Simulation summary

Compound & Symmetry & System & Functional & Result \\
\hline
Cu3As2 & P2/m & - & r2SCAN+rVV10 & enthalpy of formation 0.04 eV/atom \\
IrNiO6Sr2 & C2/m & - & r2SCAN+U & largest site-resolved magnetic moment 1.69 μB; magnetisation μ0M 0.00 T; FM stabilisation energy against the most favourable competing order -13 meV per magnetic atom \\
AuBiZn2 & P4/mmm & - & r2SCAN+rVV10 & enthalpy of formation 0.10 eV/atom \\
AsCuMnO4 & Cmcm & start: HSE06 & spin-polarised G₀W₀@HSE06 & energy of the lowest unoccupied d state relative to the CBM (G0W0 on HSE06) 2.79 eV \\
Ba2GePd3 & R-3m & - & the RPA on formation and cohesion (on r2SCAN's orbitals) & compound formation energy from RPA total energies -0.59 eV/atom; cohesive energy E_coh from ACFDT-RPA 3.62 eV/atom \\
O4SbSc & P2/c & - & r²SCAN & ε∞ (r2SCAN) 4.18 \\
Sc2TiO5 & Cmcm & - & r2SCAN+U & enthalpy of formation -3.70 eV/atom \\
Li2P3SSc3 & R3m & - & r²SCAN & D_calc 2.88 g/cm³; decomposition energy ΔEd (compound minus competing phases) 36 meV/atom; electronic density of states at the Fermi level N(EF) 0.10 per eV per atom \\